Calculated properties

## Al₃InP₂SbAs in #38, P = 3 GPa
SG4 results
lowest optical phonon at the zone centre (negative if imaginary): -31.39 cm⁻¹

## Zn₂HgBeMg₂Te₃S₃ in #1
r2SCAN+D4 results
mean electronic relative permittivity: 6.433
long-wavelength refractive index (mean over directions): 2.536

## ZnCuLa₄ in #123
HSE03 results
volume: 31 Å³/atom

## Pb₂BeMgAs₄ in #82
HISS results
mean electron mass: 0.07 m_e

## Al4AsSb3 in Amm2, at 1 GPa
DFT (PBEsol) results
volume: 27 Å³/atom

## monoclinic wolframite-type WCuO₄
DFT (r2SCAN) results
remark: not the ground state
lowest optical phonon at the zone centre (negative if imaginary): 98.37 cm⁻¹

## thortveitite-type Sc₂Si₂O₇, biaxially strained by -2.4% in the (001) plane
hybrid DFT (HSE06) results
calculated smallest direct gap: 6.644 eV

## AlGa₂BAs₄ in #121, lattice fixed to that of Ga₂AlBP₄
PBEsol+D3 results
calculated band gap: 0.9 eV

## CuK₄CsO₂Se in #123, under uniaxial strain of +0.75% in the [001] direction
DFT (r2SCAN) results
lattice constant a: 5.293 Å
lattice constant c: 9.383 Å
density: 2.930 g/cm³
mean distance to the nearest neighbour: 2.512 Å
shortest distance from Cs to its first shell of neighbours: 2.908 Å
longest distance from Cs to its first shell of neighbours: 2.908 Å

## CdPbNa₂Cl₆ in #146, under uniaxial strain of +0.5% in the [11̄00] direction
evGW0@PBEsol results
calculated band gap: 5.6 eV

## CaBiSbTiO₆ in #146
DFT (r2SCAN) results
remark: doubtful
mean electron mass: 2.22 m_e

## InSc₂Y₂N₅ in #160
PET-OMat-S (machine-learned potential) results
energy of formation: -1.4 eV/atom

## Pt₃Pd in #139
hybrid DFT (HSE06) results
volume: 15 Å³/atom

## Ag2CuIn in P4/mmm
SCAN results
calculated band gap: 0.0 eV

## AlCu₂Mg₂ in #71
DFT (r2SCAN) results
density: 4.157 g/cm³
mean distance to the nearest neighbour: 2.552 Å
lattice constant a: 4.089 Å
lattice constant b: 5.097 Å
lattice constant c: 7.769 Å
mean distance from the Cu site to its 10 nearest neighbours: 2.669 Å

## AgAu₃La₂ in #25
DFT (r2SCAN) results
calculated band gap: 0.0 eV

## Cu₂Zr₂Si₂AsP in #99
hybrid DFT (HSE06) results
energy of formation: -0.8 eV/atom

## In₅As₃SO₂ in #25, +1.6% [100] uniaxial strain, lateral dimensions fixed
PET-OMat-S (machine-learned potential) results
lowest optical phonon at the zone centre (negative if imaginary): 22.68 cm⁻¹

## Na₂GeN₂ in #139, biaxially strained by +0.75% in the (100) plane
CHGNet 0.3.0 (machine-learned potential) results
volume: 16 Å³/atom

## Au₈TiTa in #65
PET-OMAD-S (machine-learned potential) results
volume: 17 Å³/atom

## MgZnO2 in P-4m2, +1% biaxial strain in the (001) plane
PET-OMat-S (machine-learned potential) results
energy relative to the unstrained cell: 0.849 meV/atom
mean in-plane stress, positive in tension: 1.091 GPa

## VZr₂C in #187
HISS results
calculated band gap: 0.0 eV

## Ga₂CuLaAg in #119, lattice fixed to that of MgLaCuGa₂
SOGGA11 results
density of states within about 0.2 eV of the Fermi level: 0.768 states/eV per atom

## Sn₃GeSi₆ in #160, [0001]–[112̄0] shear strain: +2.25%
hybrid DFT (HSE06) results
calculated smallest direct gap: 0.421 eV

## SnPt₄ in #87
DFT (PBEsol) results
density of states within about 0.2 eV of the Fermi level: 0.744 states/eV per atom

## zinc-blende ZnS in F-43m
GW (G0W0@PBE) results
calculated smallest direct gap: 3.366 eV
experimental value: band gap = 3.7 eV (zincblende, 300 K)

## AlCaSb in #139, lattice fixed to that of CaMgSb
LAK results
calculated band gap: 0.0 eV

## Sr₄OSe₃ in #166
optPBE-vdW results
volume: 27 Å³/atom

## AlIn₃SbAs₃ in #38
DFT (r2SCAN) results
volume: 29 Å³/atom

## SnHgPb₂Se₄ in #166
DFT (r2SCAN) results
calculated smallest direct gap: 0.443 eV

## Ga₃InS₂Se₄ in #1
DFT (r2SCAN) results
volume: 25 Å³/atom

## Al₄SrO₇ in #15
DFT (r2SCAN) results
static permittivity: 7